Computed values

the first transition state in the aqueous cleavage of the Si-O bond of SiF3-OSiH3 (a cluster model of SiO2) by acid hydrolysis with H3O⁺, 4 further explicit waters, etchant at 1 mol/L, associative path; at this point: Si-O forms by ωB97M-V/SMD//B3LYP-D4 → Wiberg bond index (WBI) for the Si-O bond to the departing group 0.75, IAO charge on the central Si atom 2.07 e, net atomic charge of the leaving O from IAO population analysis -1.02 e, Wiberg bond index of the forming Si–O bond 0.24
a-InGaZnO4 obtained at a quenching rate of 3 K ps⁻¹, In atom (bonded to 5 O; 3.95 Å from the defect) at an O vacancy holding one H (charge -1; as H on metal; the missing O was bonded to 1 In, 1 Ga and 2 Zn; nearest metals Zn at 1.3 Å, Ga at 1.9 Å, Zn at 1.9 Å, In at 2.6 Å and Ga at 3.2 Å) by r²SCAN (remark: not checked against measurements; a learned potential made the glass; it may ionize in a larger cell; metals trap two of the electrons, and in HSE06 such forms are almost never as stable as charge +1; without the cell's charged background, about 0.2 eV higher per unit of positive charge; with the core hole its sign may differ) → initial-state In 1s binding energy relative to the average for indium in the defect-free film -0.15 eV, ΔE_B(In 1s, initial state) with respect to the same site in the defect-free cell -0.09 eV
(101) surface of α-cristobalite SiO2 with 4.9 chlorine atoms per square nanometer, etch step (*O)3SiCl + HF(g) + H2O(g) → (*O)2SiClF + *OH + H2O(g) (HF breaking the Si-O back bond, with H2O as the proton's relay), simulation box with 1.63 nm² in-plane area by rev-vdW-DF2//r2SCAN+rVV10 (remark: r2SCAN+rVV10 missed its lab check on barriers; the product is barely a minimum) → E_a,rev (from adsorbed products) -0.02 eV
gaseous LaH(OEt)2, name: diethoxohydridolanthanum by ωB97X-D3(BJ) → Hirshfeld charge on La 0.93 e, Hirshfeld charge of the lone H atom attached to the central La atom -0.30 e, net Hirshfeld charge of each ethoxy ligand -0.32 e
conversion of the ring species cyclo[CH2CH2CH2CH2CH2CH]* to cyclo[CH2CH2CH2CH2CHCH]* with release of H* onto Ir(100) by r2SCAN+rVV10//rev-vdW-DF2 (remark: the same calculation in rev-vdW-DF2 missed its lab check) → activation energy from the adsorbed reactant 0.30 eV
amorphous Al2O3 with 7.2 OH per nm², C atom (bonded to 3 H and C; 5.2 Å above the adsorbate-free surface's top heavy atom; one of 3 alike) of intact adsorbed Hf(NEtMe)4, coverage 0.45 per nm² by HSE06 ΔSCF on r2SCAN+rVV10 geometries (remark: not checked against measurements; one small patch, and a learned potential made the glass; the surface is metastable, as it has a lower form; at best metastable, as a reacted form is lower) → C 1s core-level shift vs. C bound to 3 H and another C in gas-phase TEMAH 0.01 eV
γ-InSe (R3m) with Zn on 6.25% of the In sites (1.1×10²¹ cm⁻³), bulk layered crystal, periodic array of neutral dopants, site beside 3 Se and 1 In (in its layer's lower half, along z), at the undoped r2SCAN+rVV10 lattice, site symmetry 3m by r2SCAN on r2SCAN+rVV10 geometries (remark: the same calculation in HSE06 missed its lab check; another form is close in energy, and other methods may prefer it) → spin-orbit correction to the optical mass of the rigid-band host at equal hole concentration 1 %
hydroxylated monoclinic ZrO2(001), with 7.5 bridging OH per nm², C atom (in C9H17N2Zr; bonded to H, 2 C and Zr; one of 5 alike) of the adsorbed product of the step O-H* + ZrCp(NMe2)3 → O-Zr(C5H5)(NMe2)2* + HNMe2, coverage 0.93 per nm² by r2SCAN ΔSCF on r2SCAN+rVV10 geometries (remark: not checked against measurements; the product may have lower forms) → core-level C 1s binding-energy shift relative to C bonded to H, 2 C and Zr in gaseous ZrCp(NMe2)3 -0.35 eV, initial-state part of the C 1s shift (relative to C bonded to H, 2 C and Zr in gaseous ZrCp(NMe2)3) 0.57 eV, final-state (screening) part of the C 1s shift (relative to C bonded to H, 2 C and Zr in gaseous ZrCp(NMe2)3) -0.92 eV